Computed values

BLYP run on Tl2BrI (P4/mmm) finished: formation energy from the elements = -1.02 eV per atom
PBE run on Pb5S2Se2Te (I-4m2) finished: formation energy from the elements = -0.33 eV per atom
PET-OMAD-S+D3(BJ) (machine-learned potential) run on NiAs-type MgSe (P63/mmc) finished: formation energy from the elements = -1.29 eV per atom [experiment: MgSe (NaCl type (B1), Fm-3m): formation enthalpy -272 kJ/mol (298 K)]
SCAN run on NiPtFe2 (Pmmm) (remark: doubtful: it includes the strain energy of another functional's geometry) finished: formation energy from the elements = -0.32 eV per atom
r2SCAN run on PbLi2SiO4 (Pmmm) (remark: doubtful: it includes the strain energy of another functional's geometry) finished: formation energy from the elements = -1.79 eV per atom
MS2 run on Ga2Se2Te (R3m) (remark: doubtful: it includes the strain energy of another functional's geometry) finished: formation energy from the elements = -0.32 eV per atom
PBE run on In2PAs (R3m) finished: formation energy from the elements = -0.23 eV per atom
LDA run on cubic perovskite BaCrO3 (Pm-3m) (remark: not the ground state; doubtful: it includes the strain energy of another functional's geometry) finished: formation energy from the elements = -2.67 eV per atom